Q: What does r²SCAN give for the (101) surface of BaPdSn3 (I4mm) (ending in Sn over Pd and, on the other side, ending in Ba over Sn and Sn)?
A: The averaged surface energy E_surf is 0.77 J/m² and the average isotropic surface stress (positive = tensile) is 0.8 N/m.

Q: What does r²SCAN give for the (001) surface of Sr2CaWO6 (P21/c) (ending in O over 2 Sr and, on the other side, ending in 2 O over CaW)?
A: The averaged surface energy E_surf is 1.10 J/m², the height of occupied surface states above the valence-band maximum (VBM) is 0.65 eV and the average isotropic surface stress (positive = tensile) is 0.9 N/m.

Task: estimate the r²SCAN result for a CuHoSi(0001) slab (No. 194) (CuSi-terminated, with Ho beneath and, on the other side, Ho-terminated, with CuSi beneath).
Answer: averaged surface energy E_surf 1.88 J/m² and average isotropic surface stress (positive = tensile) 1.8 N/m

Task: estimate the r²SCAN result for an ordered CdSn₀.₅Si₀.₅P₂(110) slab (No. 82) (CdSiP₂-terminated, with P beneath and, on the other side, P-terminated, with CdSn beneath).
Answer: averaged surface energy E_surf 0.74 J/m², empty surface state depth below E_C 0.48 eV and average isotropic surface stress (positive = tensile) 0.7 N/m

Task: estimate the r²SCAN result for a PdSi₃Y₂(100) slab (No. 69) (terminated by 2 Y, with PdSi₃ beneath and, on the other side, PdSi₃-terminated, with 2 Y beneath).
Answer: averaged surface energy E_surf 1.83 J/m² and average isotropic surface stress (positive = tensile) 0.5 N/m

Q: What does r²SCAN give for an ordered Cd₀.₇₅Zn₀.₂₅O(100) slab (No. 31) (CdZnO₂-terminated, with O beneath and, on the other side, O-terminated, with 2 Cd beneath)?
A: The averaged surface energy E_surf is 0.98 J/m² and the average isotropic surface stress (positive = tensile) is -0.4 N/m.

Task: estimate the r²SCAN result for a SiZr₈(101) slab (No. 139) (terminated by 3 Zr, with 3 Zr beneath and, on the other side, Zr₂Si-terminated, with 3 Zr beneath).
Answer: averaged surface energy E_surf 1.77 J/m² and average isotropic surface stress (positive = tensile) 1.7 N/m

Task: estimate the r²SCAN result for an InPt₄Sm(110) slab (No. 216) (terminated by 2 Pt, with SmPt₂In beneath and, on the other side, SmPt₂In-terminated, with 2 Pt beneath).
Answer: averaged surface energy E_surf 1.37 J/m² and average isotropic surface stress (positive = tensile) 1.3 N/m

Q: What does r²SCAN+rVV10 give for the (001) surface of ZnMnAl4Se8 (P-4) (ending in half a plane of Al over 2 Se and MnAl and, on the other side, ending in half a plane of Al over 2 Se and ZnAl)?
A: The averaged surface energy E_surf is 0.89 J/m², the height of occupied surface states above the valence-band maximum (VBM) is 1.62 eV, the empty surface state depth below E_C is 0.30 eV and the average isotropic surface stress (positive = tensile) is -0.3 N/m.

Task: estimate the r²SCAN result for a barium calcium borate fluoride(111) slab (No. 8) (terminated by a half-occupied layer of Ba, with a half-occupied layer of F and O beneath and, on the other side, terminated by a half-occupied layer of F, with a half-occupied layer of Ba and O beneath).
Answer: averaged surface energy E_surf 0.71 J/m² and average isotropic surface stress (positive = tensile) 0.1 N/m

Q: What does r²SCAN give for a CuMn₃O₁₆P₄(010) slab (No. 6) (terminated by 2 O, with Mn₂P₂O₄ beneath and, on the other side, terminated by 2 O, with CuMnP₂O₄ beneath)?
A: The averaged surface energy E_surf is 0.42 J/m² and the average isotropic surface stress (positive = tensile) is -0.2 N/m.

Q: What does r²SCAN give for a NiPt₅(100) slab (No. 123) (NiPt₂-terminated, with 3 Pt beneath and, on the other side, terminated by 3 Pt, with NiPt₂ beneath)?
A: The averaged surface energy E_surf is 2.13 J/m² and the average isotropic surface stress (positive = tensile) is 2.3 N/m.

Task: estimate the r²SCAN result for an Al₉Ca₂Ir₃(001) slab (No. 63) (Ca₂Al₃-terminated, with 2 Al beneath and, on the other side, terminated by 2 Al, with Al beneath).
Answer: averaged surface energy E_surf 1.45 J/m² and average isotropic surface stress (positive = tensile) 0.3 N/m

Q: What does r²SCAN give for an Ag₅BiO₄(010) slab (No. 14) (terminated by a half-occupied layer of Ag, with O beneath)?
A: The averaged surface energy E_surf is 0.74 J/m², the empty surface state depth below E_C is 0.45 eV and the average isotropic surface stress (positive = tensile) is 0.2 N/m.

Q: What does r²SCAN give for a SbTa₃(100) slab (No. 223) (Ta₂Sb-terminated, with Ta beneath and, on the other side, Ta-terminated, with Ta₂Sb beneath)?
A: The averaged surface energy E_surf is 2.41 J/m² and the average isotropic surface stress (positive = tensile) is 2.0 N/m.

Task: estimate the r²SCAN result for an AuCa₄Mg(111) slab (No. 216) (terminated by 3 Ca, with Mg₃Au beneath and, on the other side, terminated by 3 Ca, with Ca beneath).
Answer: averaged surface energy E_surf 0.63 J/m² and average isotropic surface stress (positive = tensile) 0.2 N/m